Simulation summary

* monoclinic SnMoSe<sub>3</sub>Te (Pm): r2SCAN meta-GGA (remark: doubtful: it includes the strain energy of another functional's geometry) ΔE<sub>f</sub> -0.22 eV per atom
* trigonal SnP<sub>2</sub>O<sub>6</sub>F<sub>2</sub> (P-3): r2SCAN+D3(BJ) ΔE<sub>f</sub> -2.45 eV per atom
* orthorhombic VMo (Pmmn): r2SCAN meta-GGA ΔE<sub>f</sub> -0.10 eV per atom
* cubic CuSn<sub>2</sub> (Fm-3m), Sn-site Ga (GaSn), 1 out of 16: DFT (PBEsol) a 6.359 Å, average distance from the dopant site to its 4 nearest neighbors 2.695 Å, per-atom volume change ΔV/V<sub>0</sub> -1.725 %
* monoclinic HfS<sub>3</sub> (P2<sub>1</sub>/m), S-site Ru (RuS) (site 2 of 3), 8.33% Ru-doped: rVV10 total spin moment per cell 2 μB, highest spin moment of any atom 1.128 μB
* (010) orthorhombic AgCuAu<sub>2</sub>Sn<sub>2</sub> surface (Cmme), film 13.3 angstroms in thickness: r2SCAN meta-GGA surface energy per unit area 0.75 J m⁻²
* monoclinic BeZnCd<sub>2</sub>SeTe<sub>3</sub> (Cm): HISS bulk modulus 51 GPa
* rhombohedral Sb<sub>2</sub>STe<sub>2</sub> (R-3m), sheet, 1L: r2SCAN+D3(BJ) energy of cleavage 0.33 J m⁻²